Calculated properties

Task: estimate the r2SCAN+rVV10 result for orthorhombic LaAuS₂ in Pnnm.
Answer: single-crystal elastic constant C11 58.7 GPa, single-crystal elastic constant C12 49.9 GPa, single-crystal elastic constant C13 40.2 GPa, single-crystal elastic constant C22 83.9 GPa, single-crystal elastic constant C23 50.3 GPa and single-crystal elastic constant C33 85.6 GPa